Calculated properties

Crystal	Space group	Case	Method	Remark	Result
gaseous MoO2Cl2(OH2)	-	name: aquadichlorodioxomolybdenum	ωB97M-V without VV10//ωB97X-D3(BJ)	not checked against measurements	α_iso (static, electronic) 12.0 Å^3
amorphous phase of In-Ga-Zn-O with 2:2:1 cation stoichiometry	-	O atom (bonded to 2 In and 1 Zn; 3.58 Å from the defect) at interstitial H (charge -1; as a hydroxyl; nearest metals Ga at 2.3 Å, Ga at 2.8 Å, In at 2.9 Å, Zn at 2.9 Å and In at 3.3 Å)	r²SCAN	such values missed their lab check; a learned potential made the glass; metals trap two of the electrons, and in HSE06 such forms are almost never as stable as charge +1; includes a lasting rearrangement of the glass	nuclear quadrupole coupling constant C_Q of ¹⁷O 5.80 MHz; electric field gradient asymmetry parameter 0.34
wurtzite Al0.75Sc0.25N carrying Zn on the cation sublattice at 2.08% site occupancy and O on the anion sublattice at 2.08% site occupancy	-	fully relaxed Al35Sc12ZnN47O supercell, one special quasi-random structure	r²SCAN	-	longitudinal acoustic velocity along c (open circuit) 9.30 km s⁻¹
amorphous InGaZnO4 (cooled at 270 K/ps)	-	In atom (bonded to 6 O; 3.53 Å from the defect) at an O vacancy (charge 0; the missing O was bonded to 1 In, 1 Ga and 2 Zn; nearest metals Zn at 1.7 Å, Zn at 1.7 Å, Ga at 1.7 Å, In at 2.4 Å and In at 3.4 Å)	HSE06 on r2SCAN geometries	such values missed their lab check, which had only other elements; a learned potential made the glass; includes a lasting rearrangement of the glass; the sign means little, as η is near 1	¹¹⁵In nuclear quadrupole coupling constant (C_Q) -187 MHz
an extra Y atom in amorphous SiO2	-	Fermi level at mid-gap	r²SCAN	not checked against measurements; a learned potential made the glass	most stable charge state 1 e
gas-phase reaction MoO2Et2 → MoO2Et + Et	-	-	a collision-limit estimate on CCSD(T)//PBE0-D3(BJ)	not checked against measurements	upper-bound log10 k(p→∞) at 200 °C, with k in s⁻¹ -9.8; upper-bound log10 k(p→∞) at 300 °C, with k in s⁻¹ -4.7; upper-bound log10 k(p→∞) at 400 °C, with k in s⁻¹ -1.1
amorphous In2O3	-	O atom (bonded to 3 In; 2.65 Å from the defect) at interstitial H (charge +1; as a hydroxyl; nearest metals In at 2.6 Å, In at 2.6 Å, In at 2.7 Å, In at 3.1 Å and In at 3.3 Å)	r²SCAN	such values missed their lab check; a learned potential made the glass	nuclear quadrupole coupling constant C_Q of ¹⁷O 4.96 MHz; electric field gradient asymmetry parameter 0.69
amorphous In-Zn oxide (In:Zn = 1:1)	-	In atom (with a share of the trapped electrons; neighbours O at 2.10, 2.27 and 2.35 Å; H at 2.28 Å; nearest metal In at 2.92 Å; 1.86 Å from the defect) at an O vacancy holding one H (charge -1; as H on metal; the missing O was bonded to 4 In; nearest metals In at 1.9 Å, In at 2.1 Å, In at 2.3 Å, In at 2.6 Å and Zn at 3.1 Å)	r²SCAN	not checked against measurements; a learned potential made the glass; it may ionize in a larger cell; metals trap two of the electrons, and in HSE06 such forms are almost never as stable as charge +1; without the cell's charged background, about 0.2 eV higher per unit of positive charge; with the core hole its sign may differ	initial-state contribution to the In 1s binding energy shift from the average over In atoms in the defect-free film 0.37 eV; ΔE_B(In 1s, initial state) with respect to the same site in the defect-free cell -0.29 eV
Al	Fm-3m	Cu-Ti pair (Cu on Al's site and Ti on Al's site), 108-site supercell, 4.85 Å apart, on lattice sites 4.88 Å apart, sharing 2 host neighbours	r²SCAN	-	closest Ti-Al contact 2.80 Å; off-center displacement of Ti 0.01 Å
gas-phase reaction SiMeCl3 + H2O → SiMeCl2(OH) + HCl	-	-	r2SCAN-D4//PBE0-D3(BJ)	not checked against measurements; the barrier from the reactants' complex may be much higher	enthalpy of activation at 298 K (one step, relative to separated reactants) 67.6 kJ/mol
hydrogen interstitial close to the amorphous ZrO2/amorphous Al2O3 interface	-	depth of 2.8 Å in amorphous ZrO2 from interface 1, 1 O neighbor(s) in charge state +1, 2 Zr neighbor(s) in charge state -1	HSE	one site in one model; a metastable level; the H stays a proton, with its electrons on the stack's own atoms; this method missed its lab check; includes rebonding	vertical CTL (-1 → 0) referenced to the VBM of a-ZrO2 0.21 eV; reorganization energy in the final charge state, q = -1 → 0 3.03 eV; ΔQ (0/-1) 8.8 amu^½ Å
dissociative (e,2e) reaction of gas-phase ZnI yielding Zn⁺ and atomic I	-	-	PBE0-D3(BJ)//ωB97X-D3(BJ)	not checked against measurements	thermochemical threshold at 0 K 10.51 eV
amorphous Ta2O5 with 4.7 OH per nm²	-	full inhibitor layer of pyridine (bound by pyridine → pyridine*), 1.27 nm² cell, 1.6 molecules per nm²	optB88-vdW//r2SCAN+rVV10	r2SCAN+rVV10 missed its lab check on layers' densities and losses; one more molecule would fit; one patch of a glass that a learned potential made; the slab has a lower form	average energy change of the reaction per molecule -1.48 eV; ΔE for re-adding the most weakly bound molecule to the layer -1.35 eV
calcium nickel silicide (CaNi2Si)	P6_3/mmc	(11-20) single crystal, transport along [1-100], fully diffuse surface scattering (p = 0)	r2SCAN + a Boltzmann size-effect model	not checked against measurements; its bulk resistivity comes from a calculation that missed its lab check	resistivity of a 5 nm wide square wire at 295 K 18.3 micro-ohm cm; resistivity of a 10 nm wide square wire at 295 K 13.6 micro-ohm cm; resistivity of a 20 nm wide square wire at 295 K 11.0 micro-ohm cm
diamond cubic Si	Fd-3m	Al on Si's site next to B on Si's site, charge -1, spin 1/2, about C3v symmetry, nucleus: Si with 1 B at 2.04 Å and 3 Si at 2.39 to 2.40 Å, 2.04 Å from the atom with the most spin, mean of 3 alike	DD-PBE0 on HSE06 geometries	probably depends on the cell's size	site spin magnetisation (Voronoi-cell integration) 0.015 electrons
interstitial H in a non-crystalline In-Ga-Zn mixed oxide (In:Ga:Zn = 3:2:1 by moles of metal)	-	174-atom supercell, sample 5	r²SCAN	a learned potential made the glass; not checked against measurements; the RPA puts such levels lower in energy	conduction band minimum minus the (+1/-1) transition level from the lowest formation energy over sites in each charge state (only the hydride included for -1) -1.09 eV; (+1/-1) charge transition level below the conduction band minimum, between the most stable site of each charge state -0.70 eV
CHC on Ni/Si-terminated NiSi(111)	-	-	rev-vdW-DF2	-	net Bader charge of the adsorbate -2.06 e; work function shift on adsorption at 1 adsorbate per 1.16 nm² -0.09 eV; highest harmonic wavenumber of the adsorbate 3016 cm-1
SiO2 on biaxially strained Si0.75Ge0.25(001) (in-plane lattice constant of Si)	-	Si dangling bond (backed by two Si and one Ge, a centre of the Pb family) near the interface, 0.9 Å into the Si0.75Ge0.25 from interface 1, total charge 0, reaction: Si-Cl + H2O → Si-OH + HCl	HSE	one path at one site in one model; not checked against measurements	initial-state energy relative to the isolated neutral passivated site and gas-phase H2O 0.34 eV; ΔE_TS relative to a lone neutral passivated DB and H2O gas 1.00 eV; FS energy vs. lone neutral passivated center and H2O(g) 0.81 eV
wurtzite zinc(II) oxide	-	Mg_Zn, direction-averaged, at a neutral defect density of 1e20 cm^-3	r2SCAN + T-matrix and Boltzmann transport	this method missed its lab check	κ_lat at 300 K with boundary scattering (L = 20 nm) 10.2 W m-1 K-1; κ_lat at 300 K with boundary scattering (L = 100 nm) 19.8 W m-1 K-1; κ_lat at 300 K with boundary scattering (L = 1000 nm) 32.5 W m-1 K-1
the aqueous equilibrium [Sn(H2O)5]²⁺ + C6H4N3⁻ ⇌ [Sn(C6H5N3)(OH)(H2O)2]⁺ + 2 H2O	-	ligand, in any protonation state: benzotriazole	LC-ωPBE-D3(BJ)/SMD//B3LYP-D4 with no outer waters	the same calculation in ωB97M-V/SMD missed its lab check; the method's mean absolute error on like measurements is 8.8 log units	base-10 logarithm of the binding constant K at 25 °C 13.2
rock-salt MgO with 4 Be for Mg in 16 formula units	-	one quasi-random cell, (001) film at +1% biaxial strain, space group P1	r2SCAN+rVV10	not checked against measurements	effective number of nearest neighbors around Mg 5.8; maximum magnesium offset with respect to its site in the ideal structure 0.26 Å; maximum oxygen offset with respect to its site in the ideal structure 0.31 Å
bare Ru(0001)	-	surface Ru atom (bonded to 9 Ru, and to N of the adsorbate; 0.1 Å above the adsorbate-free surface's top heavy atom; one of 2 alike) beside intact adsorbed Ta(NMe2)5, coverage 0.99 per nm²	r2SCAN ΔSCF on r2SCAN+rVV10 geometries	its lab check passed, but had no case like this; at best metastable, as a reacted form is lower	Ru 3d5/2 core-level binding energy (CLBE, Fermi-level reference, aligned to one measured peak) 279.78 eV; E_B(Ru 3d5/2) − E_B(substrate Ru 3d5/2) -0.22 eV; Ru 3d5/2 XPS shift due to initial-state effects, measured from the substrate's own peak -0.16 eV; Ru 3d5/2 core-level shift from the substrate line (final-state part only) -0.06 eV
amorphous phase of In-Ga-Zn-O with 2:1:2 cation stoichiometry	-	O atom (bonded to 1 In and 2 Ga at 1.78 to 2.15 Å), defect-free quenched configuration #4	r²SCAN	such values missed their lab check; a learned potential made the glass	nuclear quadrupole coupling constant C_Q of ¹⁷O 4.41 MHz; electric field gradient asymmetry parameter 0.66
dissociative attachment process e + ClCN → Cl⁻ + CN in the gas phase	-	parent molecule: cyanogen chloride	CCSD(T)//ωB97X-D3(BJ)	not checked against measurements	thermochemical threshold at 0 K 0.78 eV